Hf1 In1 Rh1 Ru1 [P4₂/mmc] by LAK (remark: doubtful: it includes the strain energy of another functional's geometry) -> energy relative to the F-43m ordering -3.143 meV/atom
Ba1 Hg1 K1 Sb1 [P4₂/mmc] by LDA (remark: doubtful: it includes the strain energy of another functional's geometry) -> energy relative to the F-43m ordering 16.26 meV/atom
Al1 Ca1 Ir1 Ti1 [P4₂22] by r2SCAN -> energy relative to the F-43m ordering 103.8 meV/atom
Co1 Fe1 Si1 Ti1 [P4₂22] by optB86b-vdW (remark: doubtful: it includes the strain energy of another functional's geometry) -> energy relative to the F-43m ordering 142.8 meV/atom
C1 Mg1 Zn1 [P4₂22] by LDA (remark: doubtful: it includes the strain energy of another functional's geometry) -> energy relative to the F-43m ordering 92.31 meV/atom
ordered Sn₀.₅Si₀.₅O₂ [P4₁22] by r2SCAN -> energy relative to the F-43m ordering 31.18 meV/atom
Mg1 Pt1 Rh1 Sc1 [P-42m] by r2SCAN (remark: doubtful) -> energy relative to the F-43m ordering -7.390 meV/atom
Ba1 Ca1 Fe1 O6 Sr1 [P4/nmm] by r2SCAN+rVV10 (remark: doubtful: it includes the strain energy of another functional's geometry) -> energy relative to the F-43m ordering -6.542 meV/atom